First-principles data

Si substituting for Al at the Σ11 (113)[1-10] symmetric tilt grain boundary in L12 Al3Sc, GB solute coverage = 1.81 atoms nm⁻²
functional: r²SCAN
minimum Si–Al separation: 2.78 angstrom
minimum Si–Sc separation: 2.80 angstrom
q_Bader(Si solute): -1.63 e
increase in normal expansion over the pure, solute-free grain boundary: -0.01 angstrom